DFT results

gas-phase dissociation Si(OMe)(OEt) → Si(OEt) + OCH3; ωB97M-V//ωB97X-D3(BJ) (remark: not checked against measurements); dissociation energy at 0 K 4.78 eV
polar Pca2₁ phase of ZrO₂ with 3.12 cat.% Te, fully relaxed, single Zr₃₁TeO₆₄ SQS; HSE06 hybrid DFT (remark: not checked against measurements); direction-averaged optical permittivity 4.74
amorphous HfO2 with 6.7 OH per nm², Xe atom (no bond to the surface) of reacted XeF2 (split into Xe (with no bond to the surface) and 2 × F (on Hf)), coverage 0.84 per nm²; PBEsol ΔSCF on r2SCAN+rVV10 geometries (remark: not checked against measurements; one small patch, and a learned potential made the glass; other products may be lower); Xe 3d5/2 core-level shift with respect to Xe bound to 2 F atoms in gaseous XeF₂ -4.90 eV
the gas-phase dissociative electron attachment e⁻ + GeHEt2 → GeEt2 + H⁻; r2SCAN-D4//ωB97X-D3(BJ) (remark: not checked against measurements); minimum energy thermochemically required for the reaction at 0 K 1.78 eV
amorphous In-Ga-Zn oxide (In:Ga:Zn = 1:2:1), O atom (bonded to 2 In, 1 Ga and 1 Zn at 1.92 to 2.22 Å), defect-free, quenched sample 3; LAK on r2SCAN geometries (remark: such values missed their lab check; a learned potential made the glass); ¹⁷O quadrupolar coupling constant C_Q 1.40 MHz
titanium disilicide (space group Fddd, #70), aluminum on the silicon sublattice at the (001) stacking fault, shift vector 1/4[110], axes chosen so that b is shortest, a intermediate and c longest; PBEsol on r2SCAN geometries (remark: not checked against measurements); ΔE_seg (site adjacent to the fault plane, nearest position, negative = segregation favored) -0.013 eV; segregation energy at the lowest-energy site near the fault (negative = bound) -0.028 eV
gas-phase reaction TiCl3(O2CH) → TiHCl3 + CO2; transition-state theory on r2SCAN-D4//PBE0-D3(BJ) (remark: not checked against measurements); log10 of the first-order rate coefficient at the high-pressure limit, in s⁻¹, at 200 °C -3.2; log10 of the first-order rate coefficient at the high-pressure limit, in s⁻¹, at 300 °C -0.3; log10 of the first-order rate coefficient at the high-pressure limit, in s⁻¹, at 400 °C 1.7
MoBr(a) → Mo(a) + Br(a) step on a tetragonal MoSi₂(112) slab with Si termination and a pre-existing O adlayer of 12.1 atoms per nm², supercell area of 1.24 nm²; optB88-vdW//rev-vdW-DF2 (remark: the same calculation in rev-vdW-DF2 missed its lab check on clean surfaces' barriers; the surface itself rearranges; the layer rearranges into a higher form than its reference, and a lower one may exist; an adsorbed atom has sunk below the surface; the layer has a lower arrangement that the search missed; may include a further rebuilding of the surface); reverse activation energy relative to the separately adsorbed products 0.44 eV
non-crystalline In–Ga–Zn oxide with [In]:[Ga]:[Zn] = 2:1:2, In atom (neighbours O at 2.06, 2.06, 2.20, 2.23 and 2.28 Å; nearest metal Zn at 2.98 Å; 7.25 Å from the defect) at an O vacancy holding one H (charge 0; as H on metal; the missing O was bonded to 2 In and 2 Zn; nearest metals Zn at 1.9 Å, In at 2.1 Å, In at 2.3 Å, Zn at 2.4 Å and Ga at 2.7 Å); r2SCAN meta-GGA (remark: not checked against measurements; a learned potential made the glass; it may ionize in a larger cell; this method's Ga and In couplings were 30 to 70% too small in two measured radicals; the isotropic part lacks core polarization; this form is never the stable one in HSE06); isotropic part of the ¹¹⁵In hyperfine tensor 94.5 MHz; principal ¹¹⁵In hyperfine coupling constant of least magnitude 92.8 MHz; ¹¹⁵In hyperfine interaction along the principal axis of second-strongest coupling 93.0 MHz; principal value of A(¹¹⁵In) with the largest magnitude 97.7 MHz
α-cristobalite SiO₂(101) surface with a single-silanol density of 4.9 nm⁻², reaction O-GaEt2* + NH3 → O-GaEt(NH2)* + C2H6 (co-reactant's ligand exchange; following O-H* + GaEt3 → O-GaEt2* + C2H6; the grafted Ga is bonded to one O and one OH of the surface), 1.63 nm² supercell; transition-state theory on rev-vdW-DF2//r2SCAN+rVV10 (remark: r2SCAN+rVV10 missed its lab check on barriers); log10 of the number of barrier crossings per second per free site from the gas at 1 Torr, 200 °C -0.4; log10 of the number of barrier crossings per second per free site from the gas at 1 Torr, 300 °C -0.1; log10 of the number of barrier crossings per second per free site from the gas at 1 Torr, 400 °C 0.2; log10 of the rate constant in s⁻¹ from the adsorbed state at 100 °C -1.9; log10 of the rate constant in s⁻¹ from the adsorbed state at 200 °C 1.0; log10 of the rate constant in s⁻¹ from the adsorbed state at 300 °C 2.9
reaction Al(CH₃)₂ClI* → Al(CH₃)₂I* + Cl* on Al₃Sc(111); non-spin-polarized r2SCAN+rVV10//rev-vdW-DF2 (remark: the same calculation in rev-vdW-DF2 missed its lab check; these minima needn't be the lowest); E_a,fwd (from the adjacent pre-TS minimum) 0.329 eV; reverse activation barrier from the local minimum immediately after the transition state 0.464 eV
InGaZnO₄ (amorphous), In atom (neighbours O at 2.05, 2.12, 2.14 and 2.22 Å; nearest metal Zn at 3.01 Å; 1.94 Å from the defect) with the most spin in its sphere at an O vacancy (charge +1; the missing O was bonded to 3 In; nearest metals In at 1.9 Å, In at 2.0 Å, In at 2.2 Å, Zn at 3.1 Å and In at 3.2 Å); HSE06 on r2SCAN geometries (remark: not checked against measurements; a learned potential made the glass; it may ionize in a larger cell; this method's Ga and In couplings were 30 to 70% too small in two measured radicals; the isotropic part lacks core polarization; this form is never the stable one in HSE06); isotropic part of the ¹¹⁵In hyperfine tensor 3091 MHz; principal ¹¹⁵In hyperfine coupling constant of least magnitude 3020 MHz; ¹¹⁵In hyperfine interaction along the principal axis of second-strongest coupling 3025 MHz; principal value of A(¹¹⁵In) with the largest magnitude 3228 MHz